Computed values

Formula & Symmetry & Case & Theory & Remark & Result \\
\hline
La4NiGa3 & Pmm2 & Zr substituting for La (9-fold site), 1 in 16 & HSE06 & - & density of electronic states g(E) within roughly 0.4 eV on either side of the Fermi level 0.697 states/eV per atom \\
YIr2B2 & Fddd & (010) surface, 4.6 Å film & GGA-PBEsol & - & workfunction 4.6 eV \\
RhSi$_{3}$As$_{2}$ & P1 & $\mathrm{Pt_{Rh}}$ defect (site 2 of 2), 1 in 6 & r²SCAN & - & cell length a 5.212 angstrom; lattice parameter b 5.695 angstrom; cell parameter along the c axis 7.843 angstrom; mean dopant–neighbour distance over the 6 closest atoms 2.479 angstrom; ΔV$_{atom}$/V$_{atom}$ 0.832 % \\
ordered AlAs$_{0.25}$Sb$_{0.75}$ & I$\bar{4}$2m & $\mathrm{As_{Al}}^{×}$ defect (site 2 of 2), 32-atom cell & r²SCAN & - & mean outward displacement of first-shell atoms from the defect site 0.126 angstrom; maximum host-atom displacement 0.275 angstrom \\
FrZnAs & P6$_{3}$/mmc & $\mathrm{As_{Zn}}^{×}$ defect, 24-atom cell & r2SCAN+D3(BJ)-ATM & doubtful: the moment doesn't fit the electron count, so bands are partly filled on this k-mesh & total spin moment per cell 0.556 μ_B; highest spin magnetic moment among all atomic sites 0.079 μ_B \\
NiAs-type aluminium arsenide & - & $\mathrm{Cl_{As}}$ defect, 1 in 18 & r²SCAN & - & density of electronic states g(E) within roughly 0.4 eV on either side of the Fermi level 0.125 states/eV per atom \\
NaIrS$_{2}$ & R$\bar{3}$m & $\mathrm{V_{Na}}^{×}$ defect, 28-atom cell & HSE06 & - & theoretical widest gap in the density of states around E$_{F}$ 2.118 eV; theoretical E$_{gap}$ (HOMO-LUMO) 0.000 eV \\
Ta$_{2}$NbWC$_{2}$ & P3m1 & $\mathrm{Nb_{W}}^{×}$ defect, 24-atom cell & r²SCAN & - & density of electronic states g(E) within roughly 0.4 eV on either side of the Fermi level 0.323 states/eV per atom \\
FePbO$_{3}$ & R$\bar{3}$ & - & r2SCAN+rVV10 & - & magnetization M 0.8 μB/atom \\
(100)-oriented MgPb$_{6}$S$_{7}$ surface & C2/m & 12.9 Å film & HSEsol & - & ionisation energy 4.9 eV \\
ZrNi5Al4 & P4/mmm & (110) surface, 4.1 Å film & r²SCAN & - & ⟨d$_{NN}$⟩ 2.446 angstrom; vertical distance between the film's topmost and bottommost nuclei 2.333 angstrom; shortest nearest-neighbor distance 2.398 angstrom \\
(110)-oriented Cs$_{2}$NaTiBr$_{6}$ surface & Fm$\bar{3}$m & 11.5 Å film & LDA & - & workfunction 4.1 eV \\